[RPBE-D3//r2SCAN+rVV10] HNMe2 adsorbed on graphite(0001), adsorbed as the whole molecule, 0.77 per square nanometre: adsorption energy (negative if bound) = -0.30 eV
[RPBE//rev-vdW-DF2] atomic Cl on CH3-precovered (6.8 nm⁻²) Co/Si-terminated CoSi(100), in-plane cell area 1.17 nm² (remark: the same calculation in rev-vdW-DF2 missed its lab check on clean surfaces): adsorption energy E_ads (negative = bound) = -2.39 eV, shift in adsorption energy vs. the clean surface (positive if weaker) = 0.62 eV
[rev-vdW-DF2] Ni(dmap)2 adsorbed on Ni/Si-terminated NiSi(111) precovered with 5.2 Cl per nm², 1.54 nm² cell, dmap: 1-dimethylamino-2-propoxide (remark: this method missed its lab check on clean surfaces; the layer rearranges into a higher form than its reference, and a lower one may exist; the search may have missed a lower arrangement of the layer): adsorption energy E_ads (negative = bound) = -2.71 eV
[r2SCAN+rVV10] C2H6 on anatase TiO2(101) fluorinated to 5.2 nm⁻² terminal F plus 5.2 nm⁻² bridging F, adsorbed as the whole molecule, 0.86 per square nanometre (remark: not checked against measurements): adsorption energy (negative if bound) = -0.22 eV
[RPBE-D3//r2SCAN+rVV10] MeOH adsorbed on Ge(111), with one H on each top Ge atom, coverage 0.80 per nm², intact (remark: not checked against measurements): adsorption energy (negative if bound) = -0.18 eV
[rev-vdW-DF2] CH3N(CH3)CH2C(CH3)O on δ-Ni2Si(100) in the b < a < c setting, Ni-terminated, precovered with Si (15.3 nm⁻²), in-plane cell area 1.05 nm² (remark: this method missed its lab check on clean surfaces; the surface itself rearranges): adsorption energy E_ads (negative = bound) = -2.32 eV, shift in adsorption energy vs. the clean surface (positive if weaker) = -0.30 eV
[ωB97M-V//r2SCAN+rVV10] Ti(OiPr)4 adsorbed on hydroxylated wurtzite ZnO(0001), with 5.6 bridging OH per nm², adsorbed as the whole molecule, 0.69 per square nanometre (remark: not checked against measurements; partly dissociated, with a bond stretched by over 18%; the slab has an unscreened polarization field; a bond of the surface opens): adsorption energy (negative if bound) = -2.68 eV
[RPBE//rev-vdW-DF2] CH3OH adsorbed on a Ru(0001) slab already carrying 3.1 Me-amd per nm², 1.59 nm² cell, Me-amd: N,N'-dimethylacetamidinate (remark: the same calculation in rev-vdW-DF2 missed its lab check on clean surfaces): adsorption energy E_ads (negative = bound) = 0.12 eV
[rev-vdW-DF2//r2SCAN+rVV10] WF6 on zinc-blende ZnS(110) covered by one H2S per top-layer Zn, one third dissociated to SH + H, adsorbed as the whole molecule, 0.82 per square nanometre (remark: not checked against measurements): adsorption energy (negative if bound) = -0.28 eV
[rev-vdW-DF2] HCOOH/Ir(111) precovered with hfac at a density of 1.9 nm⁻², 1.61 nm² cell, hfac: hexafluoroacetylacetonate (remark: this method missed its lab check on clean surfaces): adsorption energy E_ads (negative = bound) = -0.75 eV
[RPBE//rev-vdW-DF2] Si3H8 on the Si-terminated tetragonal WSi2(112) surface at an initial O coverage of 12.9 atoms/nm², in-plane cell area 1.24 nm² (remark: the same calculation in rev-vdW-DF2 missed its lab check on clean surfaces; the surface itself rearranges; it may split as it lands; may include a further rebuilding of the surface): adsorption energy E_ads (negative = bound) = 0.40 eV, shift in adsorption energy vs. the clean surface (positive if weaker) = 0.12 eV
[rev-vdW-DF2//r2SCAN+rVV10] WCl6/Si(111):H, with each top-layer Si bonded to a single H, adsorbed as the whole molecule, 0.87 per square nanometre (remark: not checked against measurements; the gap nearly closes, so it's sensitive to the cell and method): adsorption energy (negative if bound) = -0.47 eV
[RPBE//rev-vdW-DF2] RhCl(CO)2 adsorbed on B-precovered Rh(211) with 10.3 B atoms per nm², in-plane cell area 1.07 nm² (remark: the same calculation in rev-vdW-DF2 missed its lab check on clean surfaces; it may split as it lands): adsorption energy E_ads (negative = bound) = -2.52 eV
[RPBE//rev-vdW-DF2] atomic I on RuSi(110) (CsCl structure, Ru/Si termination) precovered with 12.3 F nm⁻², in-plane cell area 0.97 nm² (remark: the same calculation in rev-vdW-DF2 missed its lab check on clean surfaces; the surface itself rearranges; the layer rearranges into a lower form than its reference; the layer has a lower arrangement that the search missed; may include a further rebuilding of the surface): adsorption energy E_ads (negative = bound) = -1.51 eV, shift in adsorption energy vs. the clean surface (positive if weaker) = 0.60 eV
[RPBE-D3//r2SCAN+rVV10] GaEt3 adsorbed on bare β-Si3N4(0001), adsorbed as the whole molecule, 0.67 per square nanometre (remark: not checked against measurements; partly dissociated, with a bond stretched by over 18%; the surface is metastable, as it has a lower form; at best metastable, as a reacted form is lower in r2SCAN+rVV10): adsorption energy (negative if bound) = -2.96 eV
[r2SCAN+rVV10//rev-vdW-DF2] MoBr4 on the Si-terminated tetragonal MoSi2(112) surface at an initial Br coverage of 6.5 atoms/nm², in-plane cell area 1.24 nm² (remark: the same calculation in rev-vdW-DF2 missed its lab check on clean surfaces; the surface itself rearranges; the layer has a lower arrangement that the search missed): adsorption energy E_ads (negative = bound) = -0.54 eV
[HSE06-D3//r2SCAN+rVV10] trisilylamine adsorbed on hydroxylated monoclinic HfO2(001), with 7.6 bridging OH per nm², adsorbed as the whole molecule, 0.95 per square nanometre (remark: not checked against measurements): adsorption energy (negative if bound) = -1.28 eV
[optB88-vdW//rev-vdW-DF2] SiH2I2 adsorbed on Si-terminated MnP-type RhSi(011) (axes b < a < c) precovered with 4.4 PF3 per nm², in-plane cell area 1.58 nm² (remark: the same calculation in rev-vdW-DF2 missed its lab check on clean surfaces): adsorption energy E_ads (negative = bound) = -0.53 eV
[optB88-vdW//rev-vdW-DF2] SiH4 adsorbed on Mo(321) precovered with 7.2 Cl per nm², 1.11 nm² cell (remark: the same calculation in rev-vdW-DF2 missed its lab check on clean surfaces; an adsorbed state may be short-lived; it may split as it lands): adsorption energy E_ads (negative = bound) = -0.68 eV
[optB88-vdW//rev-vdW-DF2] AlH3(N(CH3)3) adsorbed on Al/Rh-terminated RhAl(110) precovered with 11.9 F per nm², in-plane cell area 1.01 nm² (remark: the same calculation in rev-vdW-DF2 missed its lab check on clean surfaces; the surface itself rearranges; the layer rearranges into a lower form than its reference; an adsorbed state may be short-lived; it may split as it lands; the layer has a lower arrangement that the search missed; may include a further rebuilding of the surface): adsorption energy E_ads (negative = bound) = -4.18 eV
[r2SCAN+rVV10] OH adsorbed on hydroxylated monoclinic ZrO2(-111), with 2.3 terminal OH, 2.3 bridging OH and 2.3 H2O per nm², adsorbed as the whole molecule, 0.75 per square nanometre (remark: not checked against measurements): adsorption energy (negative if bound) = -1.37 eV
[RPBE//rev-vdW-DF2] NO adsorbate on the Al/Ru-terminated RuAl(110) facet (remark: the same calculation in rev-vdW-DF2 missed its lab check): adsorption energy E_ads (negative = bound) = -2.42 eV, formation energy relative to NH3(g), H2O(g) and H2(g) = 1.68 eV
[rev-vdW-DF2] adsorbed AlCl3 on Al-terminated NiAl(100) (remark: this method missed its lab check): adsorption energy E_ads (negative = bound) = -2.74 eV, formation energy E_f with respect to solid aluminum and gaseous HCl and H2 = -5.74 eV
[RPBE//rev-vdW-DF2] Cu(iPr-amd) adsorbed on Al-terminated θ-CuAl2(001) precovered with 5.5 C2H5 per nm², 1.83 nm² cell, iPr-amd: N,N'-diisopropylacetamidinate (remark: the same calculation in rev-vdW-DF2 missed its lab check on clean surfaces; the surface itself rearranges; the layer rearranges into a higher form than its reference, and a lower one may exist; an adsorbed state may be short-lived): adsorption energy E_ads (negative = bound) = 0.93 eV, shift in adsorption energy vs. the clean surface (positive if weaker) = 3.80 eV